Simulation summary

In2AuZr2 (P-4m2, #115)
functional: r²SCAN
formation enthalpy: -0.41 eV atom⁻¹

beta-manganese(IV) oxide
functional: r²SCAN
formation enthalpy: -2.01 eV atom⁻¹
measured: formation enthalpy -520 kJ/mol (pyrolusite, 298 K)